When bond scission in CH2NH* yielding CHNH* + H* on Si-terminated TiSi(210) (axes chosen so that b < c < a) is calculated with harmonic transition-state theory on r2SCAN+rVV10//rev-vdW-DF2 (remark: the same calculation in rev-vdW-DF2 missed its lab check on barriers), the log10 of the forward rate coefficient in s⁻¹ at 200 °C is 7.0, the log10 of the forward rate coefficient in s⁻¹ at 300 °C is 8.1, the log10 of the forward rate coefficient in s⁻¹ at 400 °C is 8.9, the log10 kb (s⁻¹ per site, unit coverages) at 300 °C is 8.2 and the log10 of the reaction probability per incident gas molecule at 300 °C is 0.0.
We ran PBE0-D3(BJ)//ωB97X-D3(BJ) on gaseous GeCl2I2 (name: dichlorodiiodogermane) (remark: not checked against measurements; probably a little low, as the bonds to iodine come out too short) and found that its VEA is 1.47 eV and its vertical detachment energy (VDE) of the anion is 3.32 eV.
We ran ωB97X-D3(BJ) on gaseous Hf(SH) (name: (sulfanyl)hafnium) (remark: the neutral has a lower form) and found that its distance between Hf and S is 2.388 Å.
We ran DFT-PBEsol on hexagonal Ga1 Y1 Zn1 (P6_3/mmc, no. 194) (r2SCAN structure) and found that its areal ballistic conductance for transport normal to the (0001) plane is 0.262 ×10¹⁵ S/m², its areal ballistic conductance for transport normal to the (10-10) plane is 0.402 ×10¹⁵ S/m², its areal ballistic conductance for transport normal to the (11-20) plane is 0.416 ×10¹⁵ S/m² and its areal ballistic conductance for transport normal to the (10-11) plane is 0.403 ×10¹⁵ S/m².